DFT results

A W_Si center in 4H-carborundum (4H polytype, charge +2, on the Si site with 4 C at 1.88 to 1.89 Å, atom: Si with 4 C at 1.87 to 1.93 Å, 3.2 Å from the defect) was studied in r²SCAN ΔSCF (remark: such values missed their lab check; the frozen core may make Si's shifts 10 to 20% too large), where its Si 2p core-level shift relative to the same site in the perfect crystal equals 0.92 eV, its Si 2p core-level shift with respect to the site-averaged pristine bulk value equals 0.94 eV, its Si 2p BE shift due to initial-state effects, relative to the same lattice site in the pristine bulk equals 0.97 eV and its final-state term of the Si 2p CLS (referenced to the equivalent site in the defect-free bulk) equals -0.05 eV.
Within r²SCAN, an In atom (bonded to 5 O and 1 H; to 5 O without the defect; 2.00 Å from the defect) at interstitial H (charge -1; as H on metal; nearest metals In at 1.9 Å, In at 2.0 Å, Ga at 2.8 Å, Ga at 3.0 Å and In at 3.5 Å) in amorphous In-Ga-Zn-O (In:Ga:Zn = 3:2:1) (remark: not checked against measurements; a learned potential made the glass; the structure isn't a minimum in HSE06; usually not the lowest form at this charge; without the cell's charged background, about 0.2 eV higher per unit of positive charge; with the core hole its sign may differ) is found to have an initial-state chemical shift of the In 1s binding energy from its mean in the defect-free film of -0.21 eV and an initial-state In 1s core-level binding energy shift relative to the same atom in the defect-free structure of 0.12 eV.
adsorbed CH₃ on Ru(0001) was studied in detailed balance with unit sticking on r²SCAN+rVV10//rev-vdW-DF2 (remark: the same calculation in rev-vdW-DF2 missed its lab check on binding energies), where its common logarithm of the desorption rate coefficient k_des in s⁻¹ at 200 °C equals -9.0, its common logarithm of the desorption rate coefficient k_des in s⁻¹ at 300 °C equals -4.5 and its common logarithm of the desorption rate coefficient k_des in s⁻¹ at 400 °C equals -1.4.
Slip along [0001] on the (101̄0) plane of hexagonal gallium monophosphide (P6₃mc) (slip between atomic layers separated by 2.22 Å) was studied in r²SCAN, where its magnitude of the slip displacement vector equals 6.338 Å.
the Σ11 (113)[1-10] symmetric tilt grain boundary in fluorite NiSi2 was studied in r²SCAN (remark: not checked against measurements), where its separation work equals 2.15 J m-2.
Within transition-state theory on optB88-vdW//r²SCAN+rVV10, the reaction O-H* + SiCl4 → O-SiCl3* + HCl on a-Al₂O₃ with an OH site density of 7.2 sites/nm² (1.11 nm² supercell, gas pressure 10 Pa) (remark: not checked against measurements; one patch of a glass that a learned potential made; other bonds change too; the slab has a lower form) is found to have an Arrhenius activation energy of the gaseous product's desorption step, 250 °C of 0.41 eV and a common logarithm of k_des in s⁻¹ for the volatile product at 250 °C of 11.1.
The reaction OH* + imidazole → N2C3H3* + H2O on a-SiO₂ with an OH site density of 4.1 sites/nm² (1.45 nm² supercell, gas pressure 10 Pa) was studied in transition-state theory on rev-vdW-DF2//r²SCAN+rVV10 (remark: this method missed its lab check on sticking probabilities; one patch of a glass that a learned potential made; the adsorbed and transition states count from slightly different forms of the surface; the reference surface relaxed to a lower form; the slab has a lower form), where its log₁₀ of the net reaction rate per surface site (s⁻¹) at 150 °C, side reactions ignored equals -11.9, its log₁₀ of the net reaction rate per surface site (s⁻¹) at 250 °C, side reactions ignored equals -8.5, its log₁₀ of the net reaction rate per surface site (s⁻¹) at 350 °C, side reactions ignored equals -7.3 and its log₁₀ of the net reaction rate per surface site (s⁻¹) at 450 °C, side reactions ignored equals -6.4.
O⁻ production by DEA to gas-phase OsOCl₃ with OsCl₃ as the neutral fragment was studied in B2GP-PLYP-D3(BJ)//ωB97X-D3(BJ) (remark: not checked against measurements), where its thermochemical onset at 0 K equals 4.05 eV.